hybrid DFT (HSE06) run on zincblende AlAs [F-43m, cubic], Al_As center, net spin 1 μB at charge -1 and 0 μB at charge -2 (remark: such energies were too low in their lab check) finished: classical (Franck-Condon) emission energy for radiative electron capture at charge -1 = 0.21 eV, vertical photoionization energy for electron emission from charge state -2 = 0.76 eV, photon energy of vertical emission on hole capture at charge -2, if radiative = 1.32 eV, vertical photoionisation energy for hole release from charge state -1 = 1.87 eV
DD-r2SCAN run on monoclinic ZrO2 [P2_1/c, monoclinic], C_O center, on the O site with 3 Zr neighbours at a mean 2.09 Å, net spin 1 μB at charge +1 and 0 μB at charge 0, in a metastable form at charge 0 (remark: one charge is never the lowest (negative U); such values missed their lab check) finished: classical (Franck-Condon) emission energy for radiative electron capture at charge +1 = 1.03 eV, vertical photoionization energy for electron emission from charge state 0 = 3.17 eV
DD-r2SCAN run on 4H-SiC [P63mc], As on Si's site next to vanadium (V, which isn't a vacancy) on Si's site, on the hexagonal site of Si and the quasi-cubic site of Si, net spin 0 μB at charge +2 and 1 μB at charge +1 (remark: the pair isn't bound at some charges; such values missed their lab check) finished: classical (Franck-Condon) emission energy for radiative electron capture at charge +2 = 2.46 eV, vertical photoionization energy for electron emission from charge state +1 = 3.15 eV, photon energy of vertical emission on hole capture at charge +1, if radiative = 0.36 eV, vertical photoionisation energy for hole release from charge state +2 = 1.05 eV
hybrid DFT (HSE06) run on diamond cubic Si [Fd-3m, cubic], Ge_Si-Si_i, net spin 1 μB at charge +1 and 0 μB at charge 0, in a metastable form at charge +1 (remark: it has rearranged away from the named sites; one charge is never the lowest (negative U); such energies were too low in their lab check) finished: classical (Franck-Condon) emission energy for radiative electron capture at charge +1 = 0.50 eV, vertical photoionization energy for electron emission from charge state 0 = 1.09 eV, vertical photoionisation energy for hole release from charge state +1 = 0.64 eV
hybrid DFT (HSE06) run on zincblende InP [F-43m, cubic], Ni_In center, net spin 3 μB at charge 0 and 2 μB at charge -1 (remark: such energies were too low in their lab check) finished: classical (Franck-Condon) emission energy for radiative electron capture at charge 0 = 0.98 eV, vertical photoionization energy for electron emission from charge state -1 = 1.33 eV, vertical photoionisation energy for hole release from charge state 0 = 0.37 eV
DD-r2SCAN run on 2H-AlN, C_N-V_Al, net spin 1 μB at charge +1 and 0 μB at charge 0, in a metastable form at charge +1 (remark: it has rearranged away from the named sites; one charge is never the lowest (negative U); the same atoms are lower as another defect; such values missed their lab check) finished: classical (Franck-Condon) emission energy for radiative electron capture at charge +1 = 3.00 eV, vertical photoionization energy for electron emission from charge state 0 = 4.96 eV, photon energy of vertical emission on hole capture at charge 0, if radiative = 1.69 eV, vertical photoionisation energy for hole release from charge state +1 = 3.65 eV
hybrid DFT (HSE06) run on theta-Al2O3, Mg_Al center, on the Al site with 6 O neighbours at a mean 1.93 Å, net spin 1 μB at charge 0 and 0 μB at charge -1 (remark: such energies were too low in their lab check) finished: classical (Franck-Condon) emission energy for radiative electron capture at charge 0 = 4.64 eV, vertical photoionisation energy for hole release from charge state 0 = 1.94 eV
DFT (r2SCAN) run on c-BN, Zn on B's site, net spin 2 μB at charge +1 and 1 μB at charge 0 (remark: one charge would lose its carrier to a band; depends on the cell's size; such energies were too low in their lab check) finished: classical (Franck-Condon) emission energy for radiative electron capture at charge +1 = 4.79 eV, vertical photoionisation energy for hole release from charge state +1 = 0.21 eV
HISS run on rutile TiO2, Pd_Ti center, net spin 1 μB at charge -1 and 2 μB at charge -2 (remark: depends on the cell's size; the host also self-traps holes; such values missed their lab check) finished: photon energy of vertical emission on hole capture at charge -2, if radiative = 1.10 eV, vertical photoionisation energy for hole release from charge state -1 = 3.79 eV
DFT (r2SCAN) run on C [Fd-3m, cubic], Ge_C-H_i, net spin 0 μB at charge +1 and 1 μB at charge 0 (remark: it has rearranged away from the named sites; the pair isn't bound at some charges; such energies were too low in their lab check) finished: classical (Franck-Condon) emission energy for radiative electron capture at charge +1 = 3.08 eV, vertical photoionization energy for electron emission from charge state 0 = 3.60 eV, photon energy of vertical emission on hole capture at charge 0, if radiative = 0.76 eV, vertical photoionisation energy for hole release from charge state +1 = 1.28 eV
DD-r2SCAN run on CuAu-I ordered InGaAs2 [P-4m2], Ta on Ga's site, net spin 0 μB at charge +2 and 1 μB at charge +1 (remark: such values missed their lab check) finished: classical (Franck-Condon) emission energy for radiative electron capture at charge +2 = 0.40 eV, vertical photoionization energy for electron emission from charge state +1 = 0.64 eV, vertical photoionisation energy for hole release from charge state +2 = 0.26 eV
HISS run on ZnTe [F-43m], Fe on Zn's site, net spin 4 μB at charge 0 and 3 μB at charge -1 (remark: such values missed their lab check) finished: classical (Franck-Condon) emission energy for radiative electron capture at charge 0 = 0.45 eV, vertical photoionization energy for electron emission from charge state -1 = 0.73 eV, photon energy of vertical emission on hole capture at charge -1, if radiative = 1.90 eV, vertical photoionisation energy for hole release from charge state 0 = 2.18 eV